{"formula": "BaCdSbF", "sg": "P4/nmm", "case": "(102) surface", "xc": "HSE06, as a correction to r²SCAN+rVV10", "ionization potential from the HSE06 hybrid functional [eV]": 3.71, "depth of the HSE06 conduction band edge below the vacuum level at the most stable surface [eV]": 2.84}